Compound  System  Method  Remark  Result
otherwise H-passivated Si(001)-2×1 surface with rebonded SB steps  reaction PH3(g) → PH2* + H* (dissociative adsorption) at two neighbouring rebonded atoms at a step's foot (bare Si and bare Si), slab model with a 4.73 nm² lateral cell  r2SCAN+rVV10  not checked against measurements  adsorption energy before reaction (negative if bound) -0.96 eV; reaction energy (from the separated reactants to the product) -2.59 eV
α-cristobalite SiO2(101) with 4.9 single silanols per nm²  reaction O-AlMe(OiPr)* + H → O-Al(OiPr)* + CH4 (ligand's removal by a hydrogen atom; following O-H* + AlMe2(OiPr) → O-AlMe(OiPr)* + CH4; the grafted Al is bonded to one O and one OH of the surface), 1.63 nm² cell  r2SCAN+rVV10  not checked against measurements  adsorption energy before reaction (negative if bound) -0.05 eV; reaction energy (from the separated reactants to the separated products) -0.89 eV; reaction energy (from the separated reactants to the adsorbed products, before desorption) -1.12 eV; desorption energy of the gaseous product 0.23 eV